At the ωB97X-D3(BJ) level, the gas-phase reaction Si(CH3)3(NHSi(CH3)3) + cyclo[OSiH2OSiH2OSiH2OSiH2] → Si(CH3)3(NHSiH2OSiH2OSiH2OSiH2OSi(CH3)3) (second reactant: a molecular model of a siloxane ring of four Si; surface modeled: silica) shows a Hirshfeld charge on the less positive Si at the reaction site in the product of 0.44 e and a Hirshfeld charge on the more positive Si at the reaction site in the product of 0.46 e. According to ωB97X-D3(BJ), the insertion channel of the gas-phase SiH₂ + SiCl(CH₃)₃ reaction leading to CH₃Si(CH₃)₂SiH₂Cl has a Hirshfeld charge on the less positive Si at the reaction site in the product of 0.22 e and a Hirshfeld charge on the more positive Si at the reaction site in the product of 0.29 e. At the ωB97X-D3(BJ) level, the gas-phase reaction SiCl(CH3)3 + cyclo[OSiH2OSiH2OSiH2OSiH2] → Si(CH3)3(OSiH2OSiH2OSiH2OSiH2Cl) (second reactant: a molecular model of a siloxane ring of four Si; surface modeled: silica) shows a Hirshfeld charge on the less positive Si at the reaction site in the product of 0.43 e and a Hirshfeld charge on the more positive Si at the reaction site in the product of 0.45 e. At the ωB97X-D3(BJ) level, the insertion channel of the gas-phase SiH₂ + SiBr₄ reaction leading to SiH₂BrSiBr₃ shows a Hirshfeld charge on the less positive Si at the reaction site in the product of 0.19 e and a Hirshfeld charge on the more positive Si at the reaction site in the product of 0.22 e. At the ωB97X-D3(BJ) level, the insertion channel of the gas-phase SiF₂ + SiHCl₃ reaction leading to SiHF₂SiCl₃ shows a Hirshfeld charge on the less positive Si at the reaction site in the product of 0.26 e and a Hirshfeld charge on the more positive Si at the reaction site in the product of 0.42 e.